First-principles data

* tetragonal zirconium oxide sulfide (P4/nmm): PET-OMAD-S (machine-learned potential) (remark: without LO-TO splitting) highest-frequency Γ mode without LO–TO splitting 567 1/cm